DFT results

TiAl (No. 123), L1_0 structure under [110] compression, free to relax in all other stress components | DFT-r2SCAN | Ti–Ti distance for the most elongated neighbor pair under 0% compressive strain 2.811 Å | Ti–Ti distance for the most elongated neighbor pair under 0.8% compressive strain 2.814 Å | Ti–Ti distance for the most elongated neighbor pair under 2% compressive strain 2.819 Å | Ti–Ti distance for the most elongated neighbor pair under 4% compressive strain 2.826 Å | Ti–Ti distance for the most elongated neighbor pair under 6% compressive strain 2.832 Å | Ti–Ti distance for the most elongated neighbor pair under 8% compressive strain 2.837 Å
pristine (001) facet of m-HfO2, O atom (bonded to C and Al, and to Hf of the surface) of intact adsorbed AlMe2(OiPr), surface coverage 0.95 nm⁻² | HSE06 ΔSCF on r2SCAN+rVV10 geometries (remark: its lab check passed, but had no case like this; the surface is metastable, as it has a lower form; at best metastable, as a reacted form is lower; a bond of the surface opens) | O 1s binding energy (referenced to the vacuum level of the adsorbate-free surface, calibrated to one measured line) 537.55 eV | O 1s binding energy shift relative to the substrate peak 1.50 eV